{"compound": "SrRh₆Ga₁₂", "space_group": "#166", "method": "r2SCAN meta-GGA", "Rh 4d orbital occupancy per atom": 8.4, "centroid of the occupied Rh 4d PDOS (E_F = 0) [eV]": -2.61, "Ga 4s orbital occupancy per atom": 1.1, "centroid of the occupied Ga 4s PDOS (E_F = 0) [eV]": -6.61, "Ga 4p orbital occupancy per atom": 2.0, "centroid of the occupied Ga 4p PDOS (E_F = 0) [eV]": -3.61}
{"compound": "Fr3Pu2Cl8", "space_group": "P-1", "method": "r²SCAN+U", "Pu 6d orbital occupancy per atom": 1.3, "Pu 5f orbital occupancy per atom": 5.6, "occupied Pu 5f band center relative to the valence band maximum [eV]": -1.30, "Cl 3p orbital occupancy per atom": 5.5, "occupied Cl 3p band center relative to the valence band maximum [eV]": -4.88}
{"compound": "Mg₃Rh₂IrSn₃", "space_group": "#189", "method": "r2SCAN meta-GGA", "Rh 4d orbital occupancy per atom": 8.6, "centroid of the occupied Rh 4d PDOS (E_F = 0) [eV]": -2.42, "Ir 5d orbital occupancy per atom": 8.5, "centroid of the occupied Ir 5d PDOS (E_F = 0) [eV]": -2.62, "Sn 5s orbital occupancy per atom": 1.5, "centroid of the occupied Sn 5s PDOS (E_F = 0) [eV]": -7.99}
{"compound": "InTiSbO₆", "space_group": "#163", "method": "r2SCAN meta-GGA", "In 5s orbital occupancy per atom": 0.5, "occupied In 5s band center relative to the valence band maximum [eV]": -4.94, "In 5p orbital occupancy per atom": 0.7, "occupied In 5p band center relative to the valence band maximum [eV]": -3.35, "Ti 3d orbital occupancy per atom": 1.9, "occupied Ti 3d band center relative to the valence band maximum [eV]": -2.92}
{"compound": "GeSeBr2", "space_group": "Pnna", "method": "r²SCAN+rVV10", "Ge 4s orbital occupancy per atom": 1.2, "occupied Ge 4s band center relative to the valence band maximum [eV]": -9.51, "Ge 4p orbital occupancy per atom": 2.1, "Se 4p orbital occupancy per atom": 4.3, "occupied Se 4p band center relative to the valence band maximum [eV]": -1.90, "Br 4p orbital occupancy per atom": 5.2}
{"compound": "AcPt₃Zn₂", "space_group": "#191", "method": "r2SCAN meta-GGA", "Zn 3d orbital occupancy per atom": 9.9, "centroid of the occupied Zn 3d PDOS (E_F = 0) [eV]": -7.61}
{"compound": "Sr4RhBr3", "space_group": "P2/c", "method": "r²SCAN+rVV10", "Rh 4d orbital occupancy per atom": 9.1, "centroid of the occupied Rh 4d PDOS (E_F = 0) [eV]": -1.96, "Br 4p orbital occupancy per atom": 5.7, "centroid of the occupied Br 4p PDOS (E_F = 0) [eV]": -6.20}
{"compound": "TlSnIF₂", "space_group": "#11", "method": "r²SCAN+rVV10", "Tl 6s orbital occupancy per atom": 1.9, "occupied Tl 6s band center relative to the valence band maximum [eV]": -3.85, "Tl 6p orbital occupancy per atom": 0.8, "occupied Tl 6p band center relative to the valence band maximum [eV]": -3.79, "Sn 5s orbital occupancy per atom": 1.7, "occupied Sn 5s band center relative to the valence band maximum [eV]": -4.32}